Within transition-state theory on HSE06-D3(BJ)//r²SCAN+rVV10 with a CCSD(T) cluster correction, the reaction CH3* + H* → CH4(g) (recombinative desorption) at two neighbouring atoms of a step's edge (Ge-CH3 and Ge-H) on otherwise H-terminated Si(001)-(2×1) with nonrebonded SB steps (cell cross-section 4.73 nm² parallel to the surface) (remark: r2SCAN+rVV10 missed its lab check on barriers; a spin crossing wasn't calculated; a state with two lone dangling bonds may have a lower, spin-polarized form) is found to have a base-10 logarithm of the barrier-crossing rate constant in s⁻¹ at 400 °C of -7.6, a base-10 logarithm of the barrier-crossing rate constant in s⁻¹ at 600 °C of -2.9, a base-10 logarithm of the barrier-crossing rate constant in s⁻¹ at 800 °C of 0.1 and a base-10 logarithm of the barrier-crossing rate constant in s⁻¹ at 1000 °C of 2.1.